Computed values

Q: What does r2SCAN+U give for monoclinic Ba2CeSbO6 (C2/m, No. 12) (remark: without LO-TO splitting)?
A: The highest optical phonon frequency at Γ is 728 cm-1.

Q: What does HSE06+SOC give for monoclinic Ca3Si2P4 (P2_1/c, No. 14)?
A: The S_undoped(900 K) is -271 μV/K.

Task: estimate the r2SCAN+U result for NaMnSi2O6 (C2/c).
Answer: energy above the ground-state hull 0.0 meV per atom and crystallographic density Dx 3.59 g/cm³
As measured, it has a density of 3.61 g/cm³ (namansilite (pyroxene)).

Task: estimate the r2SCAN+rVV10 and HSE06 result for tetragonal Mg4MnTe4Se (I-4, No. 82).
Answer: maximum squared thickness-shear coupling factor 1.7 %, thin-film piezo coefficient e31f (max.) 0.16 C/m² and energy harvesting figure of merit in the optimum orientation 0.38 GPa

Q: What does HSE06+SOC give for free carriers (electrons) in hexagonal CaAgBi (P6_3mc, No. 186)?
A: The max. power factor/τ (T = 300 K) is 18 ×10¹⁰ W/(m K² s), the max. power factor/τ (T = 600 K) is 58 ×10¹⁰ W/(m K² s) and the max. power factor/τ (T = 900 K) is 100 ×10¹⁰ W/(m K² s).

Q: What does r2SCAN+rVV10 give for monoclinic C20H12MnN2O4 (C2/c, No. 15)?
A: The average N vibrational frequency ωav is 726 cm-1, the average H vibrational frequency ωav is 1659 cm-1, the average Mn vibrational frequency ωav is 185 cm-1, the average C vibrational frequency ωav is 877 cm-1 and the average O vibrational frequency ωav is 485 cm-1.

Task: estimate the r2SCAN+U result for monoclinic TlMnF4 (C2/c, No. 15).
Answer: phonon cut-off frequency ν_max 672 cm-1, highest Γ-point LO phonon wavenumber 659 cm-1, phonon band center 237 cm-1, first-moment Debye temperature 454 K, largest phonon band gap 63 cm-1 and zero-point energy correction 44.0 meV per atom

Task: estimate the HSE06+SOC result for holes in Hf3TiO8 (P-1).
Answer: Seebeck coefficient at 600 K and a carrier concentration of 1e+18 cm⁻³ 753 μV/K, Seebeck coefficient at 600 K and a carrier concentration of 1e+19 cm⁻³ 555 μV/K, Seebeck coefficient at 600 K and a carrier concentration of 1e+20 cm⁻³ 357 μV/K and Seebeck coefficient at 600 K and a carrier concentration of 1e+21 cm⁻³ 162 μV/K

Task: estimate the PBEsol+SOC result for TaW (Pm-3m).
Answer: EPC constant λ 0.38, relative contribution of the three lowest phonon branches to λ 62 %, superconducting critical temperature Tc 0.19 K, Tc^aniso 0.26 K, Tc (McMillan) 0.22 K and Allen-Dynes superconducting critical temperature 0.23 K

Task: estimate the r2SCAN result for triclinic FeSi4As4 (P1, No. 1) (remark: signs depend on the cell's orientation).
Answer: piezoelectric constant e31 0.01 C/m², piezoelectric constant e32 0.01 C/m², piezoelectric constant e33 0.08 C/m², piezoelectric constant e34 0.10 C/m², piezoelectric constant e35 -0.14 C/m² and piezoelectric constant e36 0.04 C/m²

Task: estimate the r2SCAN+U result for trigonal MnPdTeO6 (P-31c, No. 163) (at 300 K).
Answer: κph ∥ a 16 W/(m K), κL along b 16 W/(m K) and lattice thermal conductivity along [001] 5.9 W/(m K)

Task: estimate the r2SCAN result for monoclinic FeGeS (P2_1/c, No. 14).
Answer: static dielectric constant κ 34